First-principles data

| Crystal | Space group | System | Functional | Remark | Result |
|---|---|---|---|---|---|
| RuCl2(CO)3(ads) → RuCl(CO)3(ads) + Cl(ads) on Al-terminated RuAl(100), CH3-precovered at 5.6 nm⁻² | - | 1.07 nm² cell | harmonic transition-state theory on optB88-vdW//rev-vdW-DF2 | the same calculation in rev-vdW-DF2 missed its lab check on clean surfaces' barriers; the layer rearranges into a higher form than its reference, and a lower one may exist; may be too fast, as any rise to the separated fragments isn't counted | base-10 logarithm of the forward reaction rate constant in s⁻¹ at 200 °C 7.2; base-10 logarithm of the forward reaction rate constant in s⁻¹ at 300 °C 8.2; base-10 logarithm of the forward reaction rate constant in s⁻¹ at 400 °C 8.8 |
| Ge self-diffusion in bulk diamond-cubic Ge | - | charge 0 | GGA-PBEsol | not checked against measurements | sum of migration energy and any defect formation energy 2.45 eV |
| SiO2 on 4H-SiC(11-20) | - | C atom (bonded to 3 Si at 1.79 to 1.80 Å; 2.1 Å from the defect's centre; 3.6 Å into the 4H-SiC from the interface) at a Si vacancy (charge -2; spin moment 2 μB; 5.3 Å into the 4H-SiC from the interface) in a stack | PBEsol ΔSCF on HSE06 geometries | atoms' shifts narrowly missed their lab check; one small model of the interface | initial-state part of ΔE_B(C 1s) w.r.t. the mean E_B of interior sites in 4H-SiC with the defect absent -1.89 eV; C 1s CLS, final-state part (ref. mean line inside defect-free 4H-SiC) -0.44 eV |
| the 180° domain wall on (100) in polar orthorhombic (Pca21) ZrO2 | - | with the tetragonal pattern kept and the polar layers in register, strained across the polar axis by -3% along a and 0% along b | LDA on r²SCAN+rVV10 geometries | not checked against measurements | E_DW 172.6 mJ/m²; domain-wall migration barrier for a one-step shift of the whole wall, with O staying in its cation tetrahedron 38.4 mJ/m² |
| beta-gallium oxide | C2/m | Ti-H pair (Ti_Ga–H_i), charge +1, spin 1/2, on the Ga site with 6 O at a mean 2.00 Å, about C1 symmetry, nucleus: O with 2 Ga at 1.83 to 1.93 Å and 1 Ti at 1.99 Å, 1.99 Å from the atom with the most spin | DD-PBE0 on HSE06 geometries | - | isotropic hyperfine interaction with the oxygen-17 nucleus 5.11 MHz; axial component of the ¹⁷O hyperfine tensor, (A∥ − A_iso)/2 -2.49 MHz; ¹⁷O NQCC -3.88 MHz; atomic spin population (Voronoi partitioning) 0.020 electrons |
| wurtzite ZnO | P63mc | Al on Zn's site next to Li on Zn's site, charge 0, Cs symmetry, local vibrational mode: the 3rd highest of 10, mainly a stretch of O-Al | r²SCAN | - | KE(defect Al)/KE(mode) 0.35; fractional contribution to the mode's kinetic energy from the larger contributor of 2 oxygen atoms 1.80 Å from the defect's aluminum 0.28; kinetic energy distribution (KED) fraction for the more weakly contributing of 2 O atoms located 1.80 Å from the defect Al 0.14; modal KE fraction (O neighbour, 1.79 Å from defect Al) 0.14; inclination to the c axis of the motion of the aluminum atom in the defect 16 deg |
| amorphous 1:3:6 indium-gallium-zinc oxide | - | O atom (bonded to 4 Zn; 3.48 Å from the defect) at an O vacancy (charge +2; the missing O was bonded to 1 Ga and 3 Zn; nearest metals Zn at 2.0 Å, Zn at 2.5 Å, Zn at 2.8 Å, Zn at 2.8 Å and Ga at 3.0 Å) | r²SCAN | such values missed their lab check; a learned potential made the glass; includes a lasting rearrangement of the glass | nuclear quadrupole coupling constant C_Q of ¹⁷O -1.61 MHz; quadrupolar asymmetry 0.48 |
| formation of AlCl2* and Cl* from AlCl3* on the Al/Ir-terminated IrAl(110) slab with Al preadsorbed at an areal density of 3.9 nm⁻² | - | 1.02 nm² cell | harmonic transition-state theory on RPBE//rev-vdW-DF2 | may be too fast, as any rise to the separated fragments isn't counted | log10 of the fraction of gas-phase collisions with the surface that lead to reaction at 300 °C 0.0 |
| SiHF(a) → SiF(a) + H(a) on the Pt(111) facet | - | - | optB88-vdW//rev-vdW-DF2 | the same calculation in rev-vdW-DF2 missed its lab check; the saddle is mainly another motion than the bond's breaking | forward activation barrier from the adsorbed reactant 0.10 eV |
| vapor-phase ligand metathesis of GeCl4 with BBr3 giving GeBrCl3 and BBr2Cl | - | - | transition-state theory with Eckart tunneling on CCSD(T)//ωB97X-D3(BJ) | not checked against measurements; its basis overbinds saddles with such heavy atoms, so the barrier is probably too low | base-10 logarithm of the limiting high-pressure rate constant k_∞ in cm³ molecule⁻¹ s⁻¹ at 100 °C -30.5; base-10 logarithm of the limiting high-pressure rate constant k_∞ in cm³ molecule⁻¹ s⁻¹ at 200 °C -27.2; base-10 logarithm of the limiting high-pressure rate constant k_∞ in cm³ molecule⁻¹ s⁻¹ at 300 °C -25.0; base-10 logarithm of the limiting high-pressure rate constant k_∞ in cm³ molecule⁻¹ s⁻¹ at 400 °C -23.5 |
| rutile TiO2 with 1 Dy for Ti and 1 Ta for Ti in 16 formula units | - | lowest arrangement found, stress-free, space group Cm, the ideal rutile cell's axes a ≤ b | GGA-PBEsol | the same calculation in r2SCAN+rVV10 missed its lab check; the rutile cell can't hold a distortion that may lower it; functionals disagree on how polar it is; undoped rutile TiO2 comes out much too soft | soft-mode frequency along the a axis 39 1/cm; soft-mode frequency along the b axis 39 1/cm; polar soft-mode frequency ω_SM along c 65 1/cm; ratio of the soft-mode dielectric strength to the ionic permittivity along a 0.19; soft-mode share of the b-axis lattice permittivity 0.19; proportion of the ionic dielectric response along c arising from the soft phonon 0.28 |
| amorphous indium zinc oxide with an atomic In:Zn ratio of 2:1 | - | 24 Zn atoms, defect-free, quenched sample 8 | r²SCAN | not checked against measurements; a learned potential made the glass | initial-state Zn 1s XPS shift (std. dev. over atoms) 0.31 eV; min. Zn 1s ΔE_B (initial state, vs. mean) -0.57 eV; maximum ΔE_B(Zn 1s) (initial-state, relative to the atoms' mean) 0.63 eV |